* Sc2Rh4Pd2B [I4/mmm]: DFT-PBEsol stiffness matrix element C33 294.1 GPa, stiffness matrix element C44 82.04 GPa, ν_H 0.321, longitudinal wave velocity of the polycrystalline aggregate 5.748 km/s, transverse wave speed c_T in a polycrystalline solid 2.950 km/s, θ_D from elastic constants 407.7 K
* hexagonal zinc telluride (ZnTe) [P63mc, #186], P63mc starting geometry (form 1): PBEsol+D3 theoretical lowest direct bandgap 1.422 eV; vs lab value: ZnTe (F-43m): band gap 2.3 eV (300 K)
* cubic TiMnCoGa intermetallic [F-43m, #216], -2.4% biaxial strain parallel to (001): DFT-PBEsol magnetic moment 0.23 Bohr magnetons per atom
* Mg5SSeTe3 [R3m], +2.4% uniaxial strain along [1-100], other dimensions held: DFT-r2SCAN theoretical energy gap 2.20 eV
* BaMnO3 [P-3m1]: DFT-HSE06 (remark: not the ground state) magnetic moment 0.60 Bohr magnetons per atom
* hexagonal SrPtCu4 intermetallic [P-6m2, #187]: DFT-PBEsol atomic volume 15.9 Å3/atom
* monoclinic Pb6SSeTe4 [Cm, #8], -1% biaxial strain parallel to (100): DFT-r2SCAN energy relative to the unstrained structure 2.053 meV atom⁻¹, average in-plane stress (σ_xx + σ_yy)/2 (tensile > 0) -1.027 GPa
* orthorhombic MoRu5 intermetallic [Cmmm, #65]: optB86b-vdW (remark: doubtful: it includes the strain energy of another functional's geometry) heat of formation 0.06 eV atom⁻¹
* chalcopyrite CuBSe2, -1.5% biaxial strain parallel to (001): DFT-HSE06 unit-cell parameter a 5.242 Å, lattice parameter c 9.727 Å, mass per unit volume 5.772 g/cm3, average nearest-neighbor distance 2.150 Å, smallest first-neighbour distance of selenium 2.073 Å, d_max from Se to its first coordination shell 2.073 Å
* Mo4IrRhCu2 [P4/mmm], -3% biaxial strain in the (001) plane: r2SCAN+SOC DOS near E_F (about ±0.2 eV) 0.874 states/eV per atom
* rhombohedral Sn2Ge5Se7 [R-3m, #166]: DFT-PBEsol atomic volume 22.8 Å3/atom
* triclinic C12H12Br2Cl2CuN2 [P-1, #2], -1.5% biaxial strain parallel to (001): N12-SX maximum site-projected spin moment 0.599 μB